According to r2SCAN, the (11-20) surface plane of Er3Co2Ga4 (P-6, No. 174) has a surface energy γ of 1.48 J m⁻².